| Formula | Symmetry | Case | Functional | Remark | Result |
|---|---|---|---|---|---|
| Au3Zr | Pmmn | (011) top surface, current along [100], single crystal with fully diffuse surfaces, with the a axis shorter than b | r²SCAN + a Boltzmann size-effect model | not checked against measurements; its bulk resistivity comes from a calculation that missed its lab check | electrical resistivity as a 5 nm thin film at 295 K 51.7 micro-ohm cm; electrical resistivity as a 10 nm thin film at 295 K 41.4 micro-ohm cm; electrical resistivity as a 20 nm thin film at 295 K 36.5 micro-ohm cm |
| NiAs-type IrSn | P63/mmc | averaged over orientations, single crystal with fully diffuse surfaces | PBEsol + a Boltzmann size-effect model | not checked against measurements; its bulk resistivity comes from a calculation that missed its lab check | electrical resistivity as a 5 nm thin film at 295 K 21.4 micro-ohm cm; electrical resistivity as a 10 nm thin film at 295 K 16.1 micro-ohm cm; electrical resistivity as a 20 nm thin film at 295 K 13.2 micro-ohm cm; electrical resistivity as a 50 nm thin film at 295 K 11.4 micro-ohm cm |
| D022 Ga3Hf | I4/mmm | (001) top surface, current along [100], single crystal with fully diffuse surfaces | r²SCAN + a Boltzmann size-effect model | not checked against measurements; its bulk resistivity comes from a calculation that missed its lab check | electrical resistivity as a 5 nm thin film at 295 K 21.3 micro-ohm cm; electrical resistivity as a 10 nm thin film at 295 K 16.5 micro-ohm cm; electrical resistivity as a 20 nm thin film at 295 K 13.8 micro-ohm cm |
| LiPt | P-6m2 | (11-20) top surface, current along [0001], single crystal with fully diffuse surfaces | r²SCAN + a Boltzmann size-effect model | not checked against measurements; its bulk resistivity comes from a calculation that missed its lab check | electrical resistivity as a 5 nm thin film at 295 K 50.3 micro-ohm cm; electrical resistivity as a 10 nm thin film at 295 K 32.2 micro-ohm cm; electrical resistivity as a 20 nm thin film at 295 K 22.1 micro-ohm cm |
| Ru2YSi2 | I4/mmm | (101) top surface, current in that plane and perpendicular to [010], single crystal with fully diffuse surfaces | r²SCAN + a Boltzmann size-effect model | not checked against measurements; its bulk resistivity comes from a calculation that missed its lab check | electrical resistivity as a 5 nm thin film at 295 K 21.6 micro-ohm cm; electrical resistivity as a 10 nm thin film at 295 K 16.9 micro-ohm cm; electrical resistivity as a 20 nm thin film at 295 K 14.5 micro-ohm cm |
| rock-salt YS | Fm-3m | (001) top surface, current in that plane and perpendicular to [110], single crystal with fully diffuse surfaces | r²SCAN + a Boltzmann size-effect model | not checked against measurements; its bulk resistivity comes from a calculation that missed its lab check | electrical resistivity as a 5 nm thin film at 295 K 30.6 micro-ohm cm; electrical resistivity as a 10 nm thin film at 295 K 27.0 micro-ohm cm; electrical resistivity as a 20 nm thin film at 295 K 25.2 micro-ohm cm |
| Co2YB2 | I4/mmm | (001) top surface, current in that plane and perpendicular to [100], single crystal with fully diffuse surfaces | r²SCAN + a Boltzmann size-effect model | not checked against measurements; its bulk resistivity comes from a calculation that missed its lab check | electrical resistivity as a 5 nm thin film at 295 K 36.3 micro-ohm cm; electrical resistivity as a 10 nm thin film at 295 K 26.0 micro-ohm cm; electrical resistivity as a 20 nm thin film at 295 K 20.1 micro-ohm cm |
| In2PdLi | Fm-3m | averaged over orientations, single crystal with fully diffuse surfaces | RPBE + a Boltzmann size-effect model | not checked against measurements; its bulk resistivity comes from a calculation that missed its lab check | electrical resistivity as a 5 nm thin film at 295 K 21.6 micro-ohm cm; electrical resistivity as a 10 nm thin film at 295 K 16.2 micro-ohm cm; electrical resistivity as a 20 nm thin film at 295 K 13.2 micro-ohm cm; electrical resistivity as a 50 nm thin film at 295 K 11.5 micro-ohm cm |
| LiPt7 | Fm-3m | averaged over orientations, single crystal with fully diffuse surfaces | r²SCAN + a Boltzmann size-effect model | not checked against measurements; its bulk resistivity comes from a calculation that missed its lab check | electrical resistivity as a 5 nm thin film at 295 K 16.8 micro-ohm cm; electrical resistivity as a 10 nm thin film at 295 K 13.9 micro-ohm cm; electrical resistivity as a 20 nm thin film at 295 K 12.4 micro-ohm cm; electrical resistivity as a 50 nm thin film at 295 K 11.6 micro-ohm cm |
| Cu3Au-type Cu3Pt | - | averaged over orientations, single crystal with fully diffuse surfaces | r²SCAN + SOC + a Boltzmann size-effect model | not checked against measurements; its bulk resistivity comes from a calculation that missed its lab check | electrical resistivity as a 5 nm thin film at 295 K 12.5 micro-ohm cm; electrical resistivity as a 10 nm thin film at 295 K 8.60 micro-ohm cm; electrical resistivity as a 20 nm thin film at 295 K 6.40 micro-ohm cm; electrical resistivity as a 50 nm thin film at 295 K 4.96 micro-ohm cm |
| L12 AgPt3 | Pm-3m | averaged over orientations, single crystal with fully diffuse surfaces | r²SCAN + a Boltzmann size-effect model | not checked against measurements; its bulk resistivity comes from a calculation that missed its lab check | electrical resistivity as a 5 nm thin film at 295 K 16.9 micro-ohm cm; electrical resistivity as a 10 nm thin film at 295 K 13.2 micro-ohm cm; electrical resistivity as a 20 nm thin film at 295 K 11.1 micro-ohm cm; electrical resistivity as a 50 nm thin film at 295 K 9.85 micro-ohm cm |
| LiRhGa2 | Fm-3m | averaged over orientations, single crystal with fully diffuse surfaces | r²SCAN + SOC + a Boltzmann size-effect model | not checked against measurements; its bulk resistivity comes from a calculation that missed its lab check | electrical resistivity as a 5 nm thin film at 295 K 24.8 micro-ohm cm; electrical resistivity as a 10 nm thin film at 295 K 20.8 micro-ohm cm; electrical resistivity as a 20 nm thin film at 295 K 18.7 micro-ohm cm; electrical resistivity as a 50 nm thin film at 295 K 17.6 micro-ohm cm |
| PdAl2 | Fm-3m | (111) top surface, current along [10-1], single crystal with fully diffuse surfaces | r²SCAN + a Boltzmann size-effect model | not checked against measurements; its bulk resistivity comes from a calculation that missed its lab check | electrical resistivity as a 5 nm thin film at 295 K 15.0 micro-ohm cm; electrical resistivity as a 10 nm thin film at 295 K 10.5 micro-ohm cm; electrical resistivity as a 20 nm thin film at 295 K 8.23 micro-ohm cm |
| half-Heusler MgAuSn | F-43m | (111) top surface, current in that plane and perpendicular to [10-1], single crystal with fully diffuse surfaces | r²SCAN + a Boltzmann size-effect model | not checked against measurements; its bulk resistivity comes from a calculation that missed its lab check | electrical resistivity as a 5 nm thin film at 295 K 20.1 micro-ohm cm; electrical resistivity as a 10 nm thin film at 295 K 13.8 micro-ohm cm; electrical resistivity as a 20 nm thin film at 295 K 10.4 micro-ohm cm |
| In2IrLi | Fm-3m | averaged over orientations, single crystal with fully diffuse surfaces | r²SCAN + a Boltzmann size-effect model | not checked against measurements; its bulk resistivity comes from a calculation that missed its lab check | electrical resistivity as a 5 nm thin film at 295 K 18.2 micro-ohm cm; electrical resistivity as a 10 nm thin film at 295 K 13.7 micro-ohm cm; electrical resistivity as a 20 nm thin film at 295 K 11.3 micro-ohm cm; electrical resistivity as a 50 nm thin film at 295 K 9.84 micro-ohm cm |
| Ta2N | P-3m1 | (10-10) top surface, current along [-12-10], single crystal with fully diffuse surfaces | r²SCAN + a Boltzmann size-effect model | not checked against measurements; its bulk resistivity comes from a calculation that missed its lab check | electrical resistivity as a 5 nm thin film at 295 K 32.1 micro-ohm cm; electrical resistivity as a 10 nm thin film at 295 K 27.0 micro-ohm cm; electrical resistivity as a 20 nm thin film at 295 K 24.5 micro-ohm cm |
| CsCl-type RuSi | Pm-3m | averaged over orientations, single crystal with fully diffuse surfaces | RPBE + a Boltzmann size-effect model | not checked against measurements; its bulk resistivity comes from a calculation that missed its lab check | electrical resistivity as a 5 nm thin film at 295 K 18.7 micro-ohm cm; electrical resistivity as a 10 nm thin film at 295 K 12.5 micro-ohm cm; electrical resistivity as a 20 nm thin film at 295 K 8.92 micro-ohm cm; electrical resistivity as a 50 nm thin film at 295 K 6.46 micro-ohm cm |
| LuSi | Cmcm | averaged over orientations, single crystal with fully diffuse surfaces | r²SCAN + a Boltzmann size-effect model | not checked against measurements; its bulk resistivity comes from a calculation that missed its lab check | electrical resistivity as a 5 nm thin film at 295 K 62.2 micro-ohm cm; electrical resistivity as a 10 nm thin film at 295 K 46.8 micro-ohm cm; electrical resistivity as a 20 nm thin film at 295 K 38.7 micro-ohm cm; electrical resistivity as a 50 nm thin film at 295 K 33.9 micro-ohm cm |
| face-centered tetragonal In | - | (101) top surface, current along [010], single crystal with fully diffuse surfaces | r²SCAN + a Boltzmann size-effect model | - | electrical resistivity as a 5 nm thin film at 295 K 16.8 micro-ohm cm; electrical resistivity as a 10 nm thin film at 295 K 13.4 micro-ohm cm; electrical resistivity as a 20 nm thin film at 295 K 11.6 micro-ohm cm |
| NiSi | Pmmn | (001) top surface, current in that plane and perpendicular to [100], single crystal with fully diffuse surfaces, with the a axis shorter than b | r²SCAN + a Boltzmann size-effect model | not checked against measurements; its bulk resistivity comes from a calculation that missed its lab check | electrical resistivity as a 5 nm thin film at 295 K 23.3 micro-ohm cm; electrical resistivity as a 10 nm thin film at 295 K 17.6 micro-ohm cm; electrical resistivity as a 20 nm thin film at 295 K 14.3 micro-ohm cm |
| tetragonal Pt2Si | - | (111) top surface, current in that plane and perpendicular to [1-10], single crystal with fully diffuse surfaces | r²SCAN + a Boltzmann size-effect model | not checked against measurements; its bulk resistivity comes from a calculation that missed its lab check | electrical resistivity as a 5 nm thin film at 295 K 10.1 micro-ohm cm; electrical resistivity as a 10 nm thin film at 295 K 7.28 micro-ohm cm; electrical resistivity as a 20 nm thin film at 295 K 5.62 micro-ohm cm |
| SnTi2C MAX phase | - | (0001) top surface, current along [11-20], single crystal with fully diffuse surfaces | r²SCAN + a Boltzmann size-effect model | not checked against measurements; its bulk resistivity comes from a calculation that missed its lab check | electrical resistivity as a 5 nm thin film at 295 K 15.3 micro-ohm cm; electrical resistivity as a 10 nm thin film at 295 K 13.2 micro-ohm cm; electrical resistivity as a 20 nm thin film at 295 K 12.0 micro-ohm cm |
| Al6Re | Cmcm | (011) top surface, current along [100], single crystal with fully diffuse surfaces | r²SCAN + a Boltzmann size-effect model | not checked against measurements; its bulk resistivity comes from a calculation that missed its lab check | electrical resistivity as a 5 nm thin film at 295 K 148 micro-ohm cm; electrical resistivity as a 10 nm thin film at 295 K 117 micro-ohm cm; electrical resistivity as a 20 nm thin film at 295 K 101 micro-ohm cm |
| GaAuLi2 | F-43m | (001) top surface, current in that plane and perpendicular to [110], single crystal with fully diffuse surfaces | r²SCAN + a Boltzmann size-effect model | not checked against measurements; its bulk resistivity comes from a calculation that missed its lab check | electrical resistivity as a 5 nm thin film at 295 K 17.8 micro-ohm cm; electrical resistivity as a 10 nm thin film at 295 K 13.3 micro-ohm cm; electrical resistivity as a 20 nm thin film at 295 K 10.8 micro-ohm cm |
| LuIr3B2 | P6/mmm | (10-11) top surface, current along [-12-10], single crystal with fully diffuse surfaces | RPBE + a Boltzmann size-effect model | not checked against measurements; its bulk resistivity comes from a calculation that missed its lab check; the phonons aren't converged; the lattice has imaginary phonons at 295 K in one or more functionals | electrical resistivity as a 5 nm thin film at 295 K 152 micro-ohm cm; electrical resistivity as a 10 nm thin film at 295 K 133 micro-ohm cm; electrical resistivity as a 20 nm thin film at 295 K 124 micro-ohm cm |
| FeB-type TiSi | Pnma | (110) top surface, current along [001], single crystal with fully diffuse surfaces | r²SCAN + a Boltzmann size-effect model | not checked against measurements; its bulk resistivity comes from a calculation that missed its lab check | electrical resistivity as a 5 nm thin film at 295 K 48.3 micro-ohm cm; electrical resistivity as a 10 nm thin film at 295 K 34.9 micro-ohm cm; electrical resistivity as a 20 nm thin film at 295 K 27.5 micro-ohm cm |
| C14 Os2Sc | - | (11-20) top surface, current along [0001], single crystal with fully diffuse surfaces | r²SCAN + a Boltzmann size-effect model | not checked against measurements; its bulk resistivity comes from a calculation that missed its lab check; the mean free path is too short for Boltzmann transport to be reliable | electrical resistivity as a 5 nm thin film at 295 K 39.5 micro-ohm cm; electrical resistivity as a 10 nm thin film at 295 K 37.9 micro-ohm cm; electrical resistivity as a 20 nm thin film at 295 K 37.2 micro-ohm cm |
| Pt2Mo-type Ni2V | - | (011) top surface, current in that plane and perpendicular to [100], single crystal with fully diffuse surfaces | r²SCAN + a Boltzmann size-effect model | not checked against measurements; its bulk resistivity comes from a calculation that missed its lab check | electrical resistivity as a 5 nm thin film at 295 K 63.3 micro-ohm cm; electrical resistivity as a 10 nm thin film at 295 K 50.2 micro-ohm cm; electrical resistivity as a 20 nm thin film at 295 K 43.5 micro-ohm cm |
| CuPt7 | Fm-3m | averaged over orientations, single crystal with fully diffuse surfaces | r²SCAN + a Boltzmann size-effect model | not checked against measurements; its bulk resistivity comes from a calculation that missed its lab check | electrical resistivity as a 5 nm thin film at 295 K 15.3 micro-ohm cm; electrical resistivity as a 10 nm thin film at 295 K 12.6 micro-ohm cm; electrical resistivity as a 20 nm thin film at 295 K 11.1 micro-ohm cm; electrical resistivity as a 50 nm thin film at 295 K 10.3 micro-ohm cm |
| gamma-Ni3Mo | - | (001) top surface, current along [100], single crystal with fully diffuse surfaces, with the a axis shorter than b | r²SCAN + a Boltzmann size-effect model | not checked against measurements; its bulk resistivity comes from a calculation that missed its lab check | electrical resistivity as a 5 nm thin film at 295 K 55.6 micro-ohm cm; electrical resistivity as a 10 nm thin film at 295 K 50.1 micro-ohm cm; electrical resistivity as a 20 nm thin film at 295 K 47.1 micro-ohm cm |
| α-MoSi2 | - | (001) top surface, current in that plane and perpendicular to [100], single crystal with fully diffuse surfaces | r²SCAN + a Boltzmann size-effect model | not checked against measurements; its bulk resistivity comes from a calculation that missed its lab check | electrical resistivity as a 5 nm thin film at 295 K 31.5 micro-ohm cm; electrical resistivity as a 10 nm thin film at 295 K 26.3 micro-ohm cm; electrical resistivity as a 20 nm thin film at 295 K 23.0 micro-ohm cm |
| ScNiAl2 | Cmcm | averaged over orientations, single crystal with fully diffuse surfaces | PBEsol + a Boltzmann size-effect model | not checked against measurements; its bulk resistivity comes from a calculation that missed its lab check | electrical resistivity as a 5 nm thin film at 295 K 38.8 micro-ohm cm; electrical resistivity as a 10 nm thin film at 295 K 29.8 micro-ohm cm; electrical resistivity as a 20 nm thin film at 295 K 25.0 micro-ohm cm; electrical resistivity as a 50 nm thin film at 295 K 22.2 micro-ohm cm |